Simulation summary

* V3Mn2Fe (P4/mmm, #123): r²SCAN Mn magnetic moment 2.84 μB, Fe magnetic moment 2.60 μB
* Y4ZnSi3 (Pmm2, #25): r²SCAN Js 0.061 T, spin polarisation at the Fermi level 17 %
* NiPtZn (Cm): r²SCAN stiffness coefficient c44 104 GPa, stiffness coefficient c55 56.2 GPa, stiffness coefficient c66 98.2 GPa, stiffness coefficient c15 32.0 GPa, stiffness coefficient c25 -8.8 GPa, stiffness coefficient c35 -20.7 GPa
* RhPdZnIn (Pmmm, #47): r²SCAN avg. Bader vol. (Rh) 17.6 Å³, avg. Bader vol. (Pd) 17.2 Å³, avg. Bader vol. (Zn) 11.9 Å³, avg. Bader vol. (In) 14.5 Å³
* BaAg2TeSe4 (I222, #23): r2SCAN+rVV10 Te 5p electron count per atom (filled states) 3.3, Se 4p electron count per atom (filled states) 4.8, EF-referenced center of mass of the occupied Se 4p partial DOS -3.35 eV
* Ba2Pd4InSn (P-3m1, #164): r²SCAN avg. Bader vol. (Ba) 29.2 Å³, avg. Bader vol. (Pd) 24.5 Å³, avg. Bader vol. (In) 24.7 Å³, avg. Bader vol. (Sn) 26.8 Å³
* Cs4AgAuP2 (C2/m, #12): HSE theoretical band gap 1.41 eV
* Ti2SnTaO8 (Cmmm): r2SCAN+U Ta 5d electron count per atom (filled states) 2.2, centroid of the occupied Ta 5d PDOS (E_VBM = 0) -6.59 eV, O 2p electron count per atom (filled states) 5.0, centroid of the occupied O 2p PDOS (E_VBM = 0) -5.10 eV